Computed values

crystal  symmetry  functional  computed direct band gap [eV]
Cd3Hg2Te5  Imm2  HSE12  1.054
CsBH4  F-43m  DFT (PBEsol)  5.465